Sr3Zn6Al3Si2Ge (C2)
functional: PBEsol
energy of formation: -0.3 eV/atom

V11Ru (Immm)
functional: r2SCAN
energy of formation: -0.1 eV/atom

GeO2 (Pna21)
functional: BEEF-vdW
remark: doubtful: it includes the strain energy of another functional's geometry
energy of formation: -1.6 eV/atom
experiment: GeO2 (hexagonal, P3121): formation enthalpy = -132.58 kcal/mol, or -1.9164 eV/atom (298 K, fluorine bomb calorimetry)

HgTeCl (P-1), two-dimensional (2D) nanosheet, 1-layer
functional: r2SCAN+D3(BJ)+SOC
energy of formation: -0.4 eV/atom

CaSn2S5 (Pmmn)
functional: optB88-vdW
remark: doubtful: it includes the strain energy of another functional's geometry
energy of formation: -0.9 eV/atom

NiAuIn4 (P4/mmm)
functional: r2SCAN
energy of formation: -0.3 eV/atom

Hf2S3Te (C2/m), two-dimensional (2D) nanosheet, 1-layer
functional: r2SCAN+D3(BJ)
energy of formation: -1.6 eV/atom

Y2SiSe (I41/amd)
functional: PBEsol
energy of formation: -1.4 eV/atom

WPtCu (P4/nmm)
functional: PET-OMat-S (machine-learned potential)
energy of formation: -0.2 eV/atom

Mn3Co (Fm-3m)
functional: PBEsol
remark: doubtful
energy of formation: 0.1 eV/atom

Co3RhPt2Al8 (Cm)
functional: HSE06
energy of formation: -0.7 eV/atom

Ge2Sb2Se5 (P-3m1)
functional: rev-vdW-DF2
energy of formation: -0.3 eV/atom

Pt9LiAg2 (P-3m1)
functional: MACE-MPA-0 (machine-learned potential)
energy of formation: -0.1 eV/atom

NaSnBr3 (Cmc21)
functional: HSE06
remark: doubtful: it includes the strain energy of another functional's geometry
energy of formation: -1.2 eV/atom

La4Y2C3Se3 (C2/m)
functional: r2SCAN
energy of formation: -1.3 eV/atom

Ta5Nb2Co6 (R-3m)
functional: r2SCAN+rVV10
remark: doubtful: it includes the strain energy of another functional's geometry
energy of formation: -0.2 eV/atom